Calculated properties

Ga<sub>5</sub>AlP<sub>4</sub>As<sub>2</sub> (P3m1) / PET-OMat-S (machine-learned potential) / elastic stiffness c44: 34.72 GPa
intermetallic AlFeCo<sub>2</sub> (P4/mmm) / PET-OMat-S (machine-learned potential) / elastic stiffness c44: 137.8 GPa / ν<sub>H</sub>: 0.270 / v<sub>L</sub> (polycrystal): 6.602 km/s / polycrystalline transverse sound velocity: 3.705 km/s / Θ<sub>D</sub> (elastic): 543.1 K
ordered Hf<sub>0.5</sub>Zr<sub>0.5</sub>Se<sub>2</sub> (I-4m2) / PET-OMat-S (machine-learned potential) / elastic stiffness c44: 16.95 GPa
ordered In<sub>0.5</sub>Ga<sub>0.5</sub>Sb (P3m1) / PBE / elastic stiffness c44: 18.66 GPa
double perovskite Cs<sub>2</sub>AgAsBr<sub>6</sub> / PBEsol / elastic stiffness c44: 10.29 GPa / ν<sub>H</sub>: 0.320 / v<sub>L</sub> (polycrystal): 3.067 km/s / polycrystalline transverse sound velocity: 1.579 km/s / Θ<sub>D</sub> (elastic): 166.6 K
PbTiO<sub>2</sub>Te (P4/mmm) / SevenNet-l3i5 (machine-learned potential) / elastic stiffness c44: 3.13 GPa / ν<sub>H</sub>: 0.355
intermetallic VFeBi (F-43m) / PBEsol / elastic stiffness c44: 16.58 GPa / ν<sub>H</sub>: 0.400 / v<sub>L</sub> (polycrystal): 4.402 km/s / polycrystalline transverse sound velocity: 1.797 km/s / Θ<sub>D</sub> (elastic): 236.4 K
Zr5SiN8 (R-3m) / MACE-MPA-0+D3(BJ) (machine-learned potential) / elastic stiffness c44: 48.99 GPa / ν<sub>H</sub>: 0.346 / v<sub>L</sub> (polycrystal): 7.008 km/s / polycrystalline transverse sound velocity: 3.397 km/s / Θ<sub>D</sub> (elastic): 488.6 K
Zr<sub>2</sub>Ti<sub>2</sub>CN<sub>3</sub> (R3m) / PET-OMAD-S (machine-learned potential) / elastic stiffness c44: 176.6 GPa / ν<sub>H</sub>: 0.242 / v<sub>L</sub> (polycrystal): 8.245 km/s / polycrystalline transverse sound velocity: 4.812 km/s / Θ<sub>D</sub> (elastic): 720.2 K
Ga2AlP3 (P3m1) / GFN1-xTB (tight binding) / elastic stiffness c44: 33.63 GPa
Mn<sub>6</sub>Co<sub>2</sub>CN (P4/mmm) / PET-OMat-S (machine-learned potential) / elastic stiffness c44: 44.41 GPa / ν<sub>H</sub>: 0.278 / v<sub>L</sub> (polycrystal): 5.126 km/s / polycrystalline transverse sound velocity: 2.841 km/s / Θ<sub>D</sub> (elastic): 424.4 K
HfZr<sub>2</sub>NbN<sub>4</sub> (hafnium zirconium niobium nitride) (R3m) / MACE-MPA-0 (machine-learned potential) / elastic stiffness c44: 148.4 GPa / ν<sub>H</sub>: 0.312 / v<sub>L</sub> (polycrystal): 6.871 km/s / polycrystalline transverse sound velocity: 3.592 km/s / Θ<sub>D</sub> (elastic): 525.6 K